First-principles data

When Ag substituting for Si in akimotoite (MgSiO3) (R-3) (1 in 8) is calculated with r2SCAN meta-GGA, the net μ_spin per cell is 1 μB and the largest single-site spin moment (m_max) is 0.385 μB.
When Rh_Mo in wolframite-type MoO4Zn (sublattice concentration 1/4) is calculated with BLYP, the net μ_spin per cell is 3 μB and the largest single-site spin moment (m_max) is 1.183 μB.